Simulation summary

compound & space group & method & remark & formation energy per atom [eV atom⁻¹] \\
\hline
sodium technetium fluoride Na$_2$TcF$_6$ & P$\bar{3}$m1, #164 & vdW-DF3-opt2 & doubtful: it includes the strain energy of another functional's geometry & -2.4 \\